HSE predicts that Na2ZnTiS4 [I-4] (window: 150 450) has a scattering efficiency of the strongest Raman line between 150 and 450 cm⁻¹ in HSE06 of 218.2 10⁻⁹ per cm and steradian, a scattering efficiency of all the Raman lines between 150 and 450 cm⁻¹, longitudinal ones aside, in HSE06 of 672.1 10⁻⁹ per cm and steradian, a share of the strongest Raman line between 150 and 450 cm⁻¹ in the spectrum's area, in HSE06 of 28 % and a highest vibration at Γ, without the longitudinal shift, in HSE06 of 420 cm⁻¹.